rev-vdW-DF2 predicts that Sn2Se2S [R-3m] has an energy of formation of -0.4 eV/atom.
DFT-r2SCAN gives K5SiN3 [P-4m2] an energy of formation of -0.4 eV/atom.
DFT-r2SCAN gives ZnBeCo$_{2}$ [P-6m2, No. 187] an energy of formation of 0.0 eV/atom.
HSE06+D3 predicts that PNO$_{5}$ [Cc, No. 9] has an energy of formation of -1.1 eV/atom.
PBE0 predicts that Ruddlesden-Popper strontium orthotitanate has an energy of formation of -3.2 eV/atom. Experiment gives Sr2TiO4 (I4/mmm) a formation enthalpy of -2287.8 kJ/mol (tetragonal, 298 K).
r2SCAN+rVV10 gives MoMnSb2 [P21/m] an energy of formation of 0.0 eV/atom.
r2SCAN+rVV10 gives Bi$_{2}$AcNa$_{3}$Se$_{6}$ [C2/m, No. 12] an energy of formation of -1.2 eV/atom.
DFT-r2SCAN gives CrB-type PtZr an energy of formation of -1.2 eV/atom. In the lab, it shows a formation enthalpy of -190 kJ/mol.